compound; case; theory; remark; r(I-C) at the TS, bond broken [Å]; lower limit of the imaginary vibrational frequency at the transition state [1/cm]
clean m-HfO₂(001); etch step CF3I(g) → CF3 (on 1 O) + I (on 2 Hf), with the surface's O-Hf and Hf-O formed, and O-Hf and Hf-O parted (CF3I breaking its C-I bond), surface unit cell of 1.06 nm²; r2SCAN+rVV10; the surface is metastable, as it has a lower form; 2.57; 252